r2SCAN on HSE06 geometries gives N at the O position in InGaZnO4 (#10) (Ga and Zn ordered in rows, charge +1, spin 1, on the O site with 2 Ga and 2 Zn at a mean 1.99 Å, about Cs symmetry, nucleus: Ga with 4 O at 1.84 to 1.88 Å, 2.67 Å from the atom with the most spin) (remark: this charge is never the stable one; the isotropic part lacks core polarization; in a test radical the isotropic part was over 25% off the all-electron value) an isotropic hf interaction constant a of ⁶⁹Ga of -32.5 MHz and an axial hyperfine coupling constant b of ⁶⁹Ga (with A∥ = a + 2b) of 0.61 MHz. r2SCAN with HSE06 band edges gives Sc on Si's site in alpha-quartz SiO2 (P3221) (in the growth that favours it most, with chemical potentials relative to the elements of -8.22 eV for Sc and -6.86 eV for Si) (remark: not converged with the cell's size; an unsure finite-size correction; not checked against measurements) a formation energy E_f of the defect with charge +3 for a Fermi level at the top of the valence band of 2.71 eV.